Computed values

2×1-reconstructed clean Ge(001), reaction SiH3CH3(g) → SiH2CH3* + H* (dissociative adsorption; SiH2CH3 goes to the P atom and H to the Ge atom) at the two atoms of one dimer (bare Ge and bare P), 2.56 nm² simulation cell / HSE06-D3(BJ)//r2SCAN+rVV10 (remark: r2SCAN+rVV10 missed its lab check on barriers) / activation energy from the adsorbed state: 0.40 eV / barrier for the reverse reaction: 1.48 eV
clean InAs(001) with the β2(2×4) reconstruction, reaction SiH4(g) → SiH3* + H* (dissociative adsorption) at the two atoms of one dimer (bare As and bare As), outermost-layer dimer, 2.96 nm² slab cell / RPBE//r2SCAN+rVV10 (remark: r2SCAN+rVV10 missed its lab check on barriers) / activation energy from the adsorbed state: 1.57 eV / energy of the transition state above the separated reactants: 1.70 eV / barrier for the reverse reaction: 1.24 eV / effective energy barrier (largest climb from any state to any later state on the path): 1.70 eV